## Fe₅HfS₆ (P3̄1m, trigonal)
AM05+SOC results
remark: not the ground state; doubtful: it includes the strain energy of another functional's geometry
energy of mixing from HfS and FeS in the P63/mmc structure: 44.92 meV/atom